First-principles data

When Mn4AlSnGe [P4/nmm] is calculated with DFT (r2SCAN), the volume is 16 Å³ per atom. We ran r2SCAN+rVV10 on LaGa3O6 [C2/c, no. 15] and found that its volume is 12 Å³ per atom.